Task: estimate the DFT (r2SCAN) result for CaGa2Ge (#62).
Answer: average net Bader charge per Ca atom 1.39 e, average net Bader charge per Ga atom -0.38 e and average net Bader charge per Ge atom -0.63 e

Task: estimate the DFT (r2SCAN) result for TiMnP (#62).
Answer: average net Bader charge per Ti atom 1.38 e, average net Bader charge per Mn atom 0.25 e and average net Bader charge per P atom -1.63 e